Within PBE0-D3(BJ)//ωB97X-D3(BJ), the gas-phase electron-impact dissociative ionization TiF2(OH)2 + e⁻ → F⁺ + TiF(OH)2 + 2e⁻ (remark: not checked against measurements) is found to have a thermochemical threshold at 0 K of 23.07 eV.
Within ωB97M-V//ωB97X-D3(BJ), the polar dissociation of an isolated MgI(OH) molecule to Mg(OH)⁺ and I⁻ by electron impact (remark: not checked against measurements) is found to have a thermochemical threshold at 0 K of 7.86 eV.
Within B2GP-PLYP-D3(BJ)//ωB97X-D3(BJ), the gas-phase dissociative electron attachment e⁻ + InMe(dmae) → In(dmae) + CH3⁻ (dmae: 2-dimethylaminoethoxo) (remark: not checked against measurements) is found to have a thermochemical threshold at 0 K of 0.71 eV.
Within ωB97M-V//ωB97X-D3(BJ), the gas-phase dissociative ionization e⁻ + EtOH → CH3CHOH + H⁺ + 2 e⁻ (parent molecule: ethanol) is found to have a thermochemical threshold at 0 K of 17.43 eV.
Within B2GP-PLYP-D3(BJ)//ωB97X-D3(BJ), the gas-phase electron-impact dissociative ionization (CH2SiH3)2 + e⁻ → H⁺ + SiH3CHCH2SiH3 + 2e⁻ (parent molecule: 1,4-disilabutane) (remark: not checked against measurements) is found to have a thermochemical threshold at 0 K of 17.51 eV.
Within PBE0-D3(BJ)//ωB97X-D3(BJ), the gas-phase electron-impact dissociative ionization MoOCl3 + e⁻ → Cl⁺ + MoOCl2 + 2e⁻ (remark: not checked against measurements) is found to have a thermochemical threshold at 0 K of 16.31 eV.
Within ωB97M-V//ωB97X-D3(BJ), the gas-phase dissociative electron attachment e⁻ + EtCOMe → CH3CH2CO + CH3⁻ (parent molecule: 2-butanone) (remark: not checked against measurements) is found to have a thermochemical threshold at 0 K of 3.54 eV.
Within ωB97M-V//ωB97X-D3(BJ), the gas-phase dissociative electron attachment e⁻ + SnH2Me → SnHMe⁻ + H (remark: not checked against measurements) is found to have a thermochemical threshold at 0 K of 1.10 eV.
the gas-phase dissociative electron attachment e⁻ + MoCp2(OMe)2 → MoCp(OMe)2 + Cp⁻ was studied in r2SCAN-D4//ωB97X-D3(BJ) (remark: not checked against measurements), where its thermochemical threshold at 0 K equals 0.58 eV.
Within B2GP-PLYP-D3(BJ)//ωB97X-D3(BJ), the gas-phase ion-pair formation e⁻ + Fe(chd)(CO)2 → Fe(CO)2⁻ + chd⁺ + e⁻ (chd: 1,3-cyclohexadiene) (remark: not checked against measurements; the double hybrid and the other functionals disagree; a ground state's spin is unsure) is found to have a thermochemical threshold at 0 K of 10.35 eV.
Within CCSD(T)//ωB97X-D3(BJ), the gas-phase dissociative ionization e⁻ + CrO2Br2 → CrOBr2 + O⁺ + 2 e⁻ (remark: not checked against measurements; some of this molecule's thresholds have a large triples correction; spin-contaminated) is found to have a thermochemical threshold at 0 K of 18.04 eV.
Within B2GP-PLYP-D3(BJ)//ωB97X-D3(BJ), dissociative ionization of gaseous ZrF4(OH2) to ZrF4⁺ + H2O + 2e⁻ by electron impact (remark: not checked against measurements) is found to have a thermochemical threshold at 0 K of 14.75 eV.